Calculated properties

* slab model of the orthorhombic Pca21 Hf0.5Zr0.5O2 (011) surface (free-standing, 4 cation layers), polar axis: c, ordering: alternate Hf and Zr planes, cell area: 37 Å², adsorbed per face: 3 H2O/cell, positive-to-negative face transfer: 1 H⁺/cell: r²SCAN on r²SCAN+rVV10 geometries (remark: not checked against measurements; sensitive to the arrangement of H) ΔE_vac (P+ surface minus P− surface) 0.84 eV
* monoclinic hafnium oxide, F_O-N_O associate, charge -1, spin 1/2, on the O site with 4 Hf at a mean 2.20 Å and the O site with 3 Hf at a mean 2.08 Å, about C1 symmetry, nucleus: Hf with 7 O at 2.07 to 2.24 Å, 3.19 Å from the atom with the most spin: r²SCAN on HSE06 geometries spin density integrated over the atom's Voronoi cell 0.165 electrons
* HfCp(NMe2)3 adsorbed on dried amorphous SiO2, with strained, exposed Si and 1.4 free OH per nm², coverage 0.69 per nm², intact: RPBE-D3//r²SCAN+rVV10 (remark: the same calculation in r2SCAN+rVV10 missed its lab check; partly dissociated, with a bond stretched by over 18%; one small patch, and a learned potential made the glass; the surface is metastable, as it has a lower form) adsorbate binding energy Eb (more negative = stronger binding) -3.04 eV
* one added water molecule (whole or as two hydroxyls) in amorphous In-Ga oxide (In:Ga = 1:2), charge 0, as two hydroxyls, with O bonded to Ga at 1.92 Å, Ga at 2.12 Å, In at 2.48 Å, and O bonded to Ga at 1.98 Å, Ga at 1.98 Å: r2SCAN (remark: a learned potential made the glass) wavenumber of the highest harmonic normal mode of the defect in a frozen host 3732 cm-1, average Bader charge of those O atoms -1.29 e
* cobalt adatom on copper (100): r²SCAN+rVV10 (remark: this method missed its lab check on metal adatoms) adatom binding energy relative to the free atom (negative = bound) -3.412 eV
* amorphous InGaZnO4, In atom (with a share of the trapped electrons; neighbours O at 2.13, 2.18, 2.22 and 2.23 Å; nearest metal Ga at 2.63 Å; 2.56 Å from the defect) at interstitial H (charge -1; as a hydroxyl; nearest metals Zn at 2.3 Å, Ga at 2.3 Å, In at 2.6 Å, Ga at 2.7 Å and Ga at 3.2 Å): r2SCAN (remark: a learned potential made the glass; it may ionize in a larger cell; metals trap two of the electrons, and in HSE06 such forms are almost never as stable as charge +1; includes a lasting rearrangement of the glass) defect-induced increase in the s-electron population of the atom's sphere 0.12
* CH2 adsorbed on Ru(0001) precovered with 1.9 (EtCp) per nm², 1.59 nm² cell: optB88-vdW//rev-vdW-DF2 (remark: the same calculation in rev-vdW-DF2 missed its lab check on clean surfaces) ΔEf [CH4(g)/H2(g) reference] 0.60 eV
* antiparallel bilayer of SnS2 on GaS midway between AbbA BaC and AbbA CbA stacking, site order bottom to top, uppercase = anion, coherently strained layers: optB86b-vdW (remark: not checked against measurements) potential step ΔV (upper minus lower vacuum) -43.7 mV
* p(2×2) asymmetric-dimer reconstruction of clean Si(100), F atom (bonded to C; one of 2 alike) of intact adsorbed CF2, areal coverage of 0.85 per square nanometer: r²SCAN+rVV10 length of the F–C bond 1.36 Å, z coordinate relative to the highest non-hydrogen atom of the slab without adsorbate 1.9 Å
* gas-phase reaction [WOCl4]2 → 2 WOCl4: ωB97M-V//PBE0-D3(BJ) (remark: not checked against measurements) Δ_dissH(298 K) 43.3 kJ mol⁻¹, ΔGr at 298 K and 1 bar -10 kJ mol⁻¹, ΔGr at 500 K and 1 bar -49 kJ mol⁻¹, ΔGr at 700 K and 1 bar -88 kJ mol⁻¹
* the reaction cyclo[CCCHCHCH]* → CHCHCHCC* on Ni-terminated δ-Ni2Si(100) (axes b < a < c): r²SCAN+rVV10//rev-vdW-DF2 (remark: not checked against measurements) reaction energy for separately adsorbed reactants and products 0.66 eV
* beta-silicon nitride, Au_i, charge 0, spin 1/2, about C3h symmetry, nucleus: N with 3 Si at 1.73 to 1.74 Å, 5.42 Å from the atom with the most spin, mean of 6 alike: DD-PBE0 on HSE06 geometries isotropic ¹⁴N hfcc 0.86 MHz, ¹⁴N anisotropic hyperfine constant b (A∥ = a + 2b) 0.13 MHz, ¹⁴N NQCC -2.38 MHz, spin density integrated over the atom's Voronoi cell 0.003 electrons